Compound  Space group  System  Theory  Remark  Result
Li2TaNbO6  R-3  +1.6% uniaxial strain along [1-100]  MACE-MPA-0 (machine-learned potential)  -  E_strain 1.900 meV atom⁻¹; σ_uniaxial (tensile > 0) 3.433 GPa
tetragonal NbSe8Ti3  P-4m2  at 1 gigapascals  DFT (PBEsol)  doubtful  DOS within ~0.4 eV of E_F 0.642 states/eV per atom; spin polarization P close to the Fermi level 28.66 %